At the revPBE level, MoTiLi2O6 in P4/mmm, no. 123 (remark: doubtful) shows a density of electronic states g(E) within roughly 0.2 eV on either side of the Fermi level of 0.072 states/eV per atom. At the PBEsol level, NbTi2Hf2N5 in Imm2, no. 44 shows a cell volume per atom of 10.5 Å^3/atom. According to PBEsol, tetragonal TiPbO3 (uniaxially strained by -2.25% along [001]) has a mean clamped-ion dielectric constant of 6.334, a polarization-averaged long-wavelength refractive index of 2.517 and a double refraction (ne − no) of -0.074. Measurements on unstrained TiPbO3 (P4mm) find an electronic permittivity of 6.25. Measurements on unstrained TiPbO3 (tetragonal, P4mm) find a refractive index of 2.75 (at 589 nm). According to r²SCAN, YScAlN3 in P3m1 has a theoretical minimum direct band gap of 1.941 eV. According to PBEsol, CrMo5W2N8 in Pm, no. 6 (uniaxially strained by -2% along [010]) has a theoretical E_gap of 0.00 eV. At the PBEsol level, ErSi2 in P6/mmm, no. 191 (uniaxially strained by -1% along [0001]) shows a cell volume per atom of 17.7 Å^3/atom. At the r²SCAN level, Mn4WVHf2 in R-3m, no. 166 (remark: doubtful) shows a density of electronic states g(E) within roughly 0.2 eV on either side of the Fermi level of 0.438 states/eV per atom, a spin polarization near EF of -57.43 % and a largest local magnetic moment (spin contribution) of 0.988 μB. According to HSE06@PBE, wurtzite CdSe in P63mc, no. 186 has a theoretical E_gap of 1.53 eV. Measurements on it find a band gap of 1.73 eV (bulk). At the SevenNet-0 (machine-learned potential) level, CrCoNa2O4 in P-3m1, no. 164 shows a cell volume per atom of 10.7 Å^3/atom. At the vdW-DF level, SnVS4 in P-3m1, no. 164 shows a C44 of 5.74 GPa and a largest local magnetic moment (spin contribution) of 1.348 μB. At the PBE level, CeSrO3 in P3m1, no. 156 (-1% isotropic strain within the (0001) plane) shows a lattice constant a of 3.823 Å, a cell parameter along the c axis of 6.146 Å, a theoretical density of 5.885 g/cm3, an average nearest-neighbor distance ⟨dNN⟩ of 2.304 Å, a shortest Ce–neighbor distance in the first coordination shell of 2.157 Å and a distance from cerium to the furthest atom in its first coordination sphere of 2.554 Å. Measurements on unstrained CeSrO3 (perovskite, Pnma) find a density of 5.854 g/cm³ (from unit-cell volume). At the HSE03 level, Li2MnF6 in P-31m shows a magnetization M of 0.33 μB/atom. According to PBEsol, hexagonal WO3 in P6/mmm, no. 191 has a theoretical minimum direct band gap of 1.367 eV. As measured, WO3 (P21/c) has a smallest direct gap of 3.5 eV (direct optical gap, photoelectrochemical). According to MACE-MPA-0 (machine-learned potential), Co8Ta3Al in P3m1, no. 156 has a cell volume per atom of 12.5 Å^3/atom. At the SevenNet-l3i5 (machine-learned potential) level, Sn2Si3Ge5 in R3m shows a bulk modulus of 65 GPa. According to r²SCAN, ZnCdSeTe in R3m, no. 160 (uniaxially strained by +1.5% along [1-100]) has a cell volume per atom of 28.7 Å^3/atom.